Calculated properties

* diamond cubic Si (Fd-3m), interstitial Zn, charge +1, spin 1/2, about Td symmetry, nucleus: Si with 4 Si at 2.35 to 2.36 Å, 4.83 Å from the atom with the most spin, mean of 4 alike: DFT-HSE06 (remark: probably depends on the cell's size; the isotropic part lacks core polarization) isotropic ²⁹Si hyperfine parameter A_iso -65.7 MHz, A_dip(²⁹Si) (A∥ = A_iso + 2A_dip) -5.04 MHz